PBE predicts that CdS2Se2Zn3 [P3m1] (ε_[1-100] = -1.2%, uniaxial) has a cell volume per atom of 23 Å3/atom.

PBEsol gives a nanosheet of IScTe (remark: doubtful) an ionization energy of 5.8 eV.

r2SCAN predicts that a nanosheet of Sb2SnTe4 has an orientationally averaged effective hole mass (harmonic average) of 0.167 m₀.

PET-OMAD-S (machine-learned potential) predicts that Al2Ga3InSb6 [P3m1] has a formation energy per atom of -0.1 eV/atom.

GW (G0W0 from PBE) gives SiGe [P63mc] (remark: doubtful: the step to a band edge, which was taken from another method's bands, may not hold here) a calculated Eg (direct) of 0.957 eV.

PBEsol gives LaHg3 [Pm-3m] an electronic density of states near the Fermi level (within about 0.2 eV) of 1.105 states/eV per atom, an average Fermi velocity of 3.874 10⁵ m/s, a Hill shear modulus of 16.75 GPa, a polycrystalline Young's modulus (Hill) of 45.96 GPa, a c11 of 72.14 GPa and a c12 of 53.75 GPa.

LDA gives Ba8Bi4FN [C2/m] a calculated Eg (direct) of 0.248 eV.

PBE gives 3C-SiC [F-43m] (+4.5% shear strain between [001] and [110]) an average distance from each atom to its closest neighbor of 1.872 Å, a minimum distance from Si to its nearest neighbors of 1.872 Å and a maximum distance from Si to its first-shell neighbors of 1.923 Å.